First-principles data

r2SCAN predicts that Ni7CoSi2Ge2 in Pm (+1% biaxial strain in the (010) plane) has a lattice parameter along the a axis of 5.116 Å, a cell length b of 3.663 Å, a cell length c of 7.173 Å, a mass per unit volume of 8.292 g cm⁻³, a mean NN distance of 2.321 Å and a minimum distance from Ge to its nearest neighbors of 2.340 Å.
PBEsol gives Sc3Pd2In4 in P-6 a computed electronic band gap of 0.00 eV.